Task: estimate the r2SCAN+rVV10 result for Sc2Ni2Si in Immm.
Answer: E_form -0.7 eV atom⁻¹

Q: What does PBEsol give for trigonal intermetallic PtNi2Cu3 in P3m1?
A: The E_form is 0.0 eV atom⁻¹.

Q: What does MACE-MPA-0 (machine-learned potential) give for CuSbTe in Pnma?
A: The E_form is -0.1 eV atom⁻¹.

Q: What does HSE06 give for orthorhombic Sr2CaPdAl3Ge2 in Amm2?
A: The E_form is -0.6 eV atom⁻¹.

Task: estimate the PET-OMat-S (machine-learned potential) result for orthorhombic ordered Mo0.75W0.25Pt2 in Immm.
Answer: E_form -0.2 eV atom⁻¹

Task: estimate the r²SCAN result for orthorhombic intermetallic Ir5Cu2 in Immm.
Answer: E_form 0.1 eV atom⁻¹

Task: estimate the BEEF-vdW result for Hf2Zr3TiIn2 in Fmmm.
Answer: E_form -0.1 eV atom⁻¹

Task: estimate the PBEsol result for stannite-type CuZn2InS4.
Answer: E_form -0.7 eV atom⁻¹

Task: estimate the r2SCAN+SOC result for tetragonal lanthanum indium selenide La5InSe4 in I4/m (remark: doubtful: it includes the strain energy of another functional's geometry).
Answer: E_form -1.9 eV atom⁻¹

Q: What does r²SCAN give for tetragonal ordered MnNi6In0.5Ga0.5 in I4/mmm?
A: The E_form is -0.2 eV atom⁻¹.

Task: estimate the SOGGA result for tetragonal intermetallic SrMg2PtIn in I4mm (remark: doubtful: it includes the strain energy of another functional's geometry).
Answer: E_form -0.4 eV atom⁻¹

Task: estimate the SevenNet-l3i5 (machine-learned potential) result for tetragonal Cd2HgS2Te in I-4m2.
Answer: E_form -0.4 eV atom⁻¹

Q: What does HSE06 give for Ba2InTe4 in P21/m (remark: doubtful: it includes the strain energy of another functional's geometry)?
A: The E_form is -1.3 eV atom⁻¹.

Task: estimate the mBEEF result for monoclinic magnesium lead sulfide MgPbS2 in C2/m (remark: doubtful: it includes the strain energy of another functional's geometry).
Answer: E_form -1.0 eV atom⁻¹

Q: What does HSE06 give for tetragonal Rb2WClI5 in I4mm (remark: doubtful: it includes the strain energy of another functional's geometry)?
A: The E_form is -0.9 eV atom⁻¹.

Task: estimate the rev-vdW-DF2 result for rhombohedral Hf3SSe2Te3 in R3.
Answer: E_form -1.1 eV atom⁻¹

Task: estimate the MACE-MPA-0 (machine-learned potential) result for monoclinic intermetallic Sr3Au2Ga4 in C2/m.
Answer: E_form -0.6 eV atom⁻¹

Q: What does MACE-MPA-0 (machine-learned potential) give for monoclinic ordered Zr0.5Ti0.5Te0.5SeS0.5 in P2/m (remark: doubtful: it includes the strain energy of another functional's geometry)?
A: The E_form is -1.1 eV atom⁻¹.

Q: What does r²SCAN give for hexagonal calcium platinum boride CaPt6B2 in P6/mmm?
A: The E_form is -0.6 eV atom⁻¹.

Task: estimate the PET-OMAD-S (machine-learned potential) result for tetragonal CuSiP2 in I-42d.
Answer: E_form -0.1 eV atom⁻¹

Task: estimate the HSE06 result for Zn2SnSe2S2 in P2.
Answer: E_form -0.7 eV atom⁻¹

Task: estimate the HSE06 result for tetragonal intermetallic Ag2Cu3 in P4/mmm (remark: doubtful: it includes the strain energy of another functional's geometry).
Answer: E_form 0.1 eV atom⁻¹

Task: estimate the rev-vdW-DF2 result for CoSBr in C2/m.
Answer: E_form -0.6 eV atom⁻¹

Q: What does PET-OMat-S (machine-learned potential) give for monoclinic CaMgLa4Se5S in Pm?
A: The E_form is -1.8 eV atom⁻¹.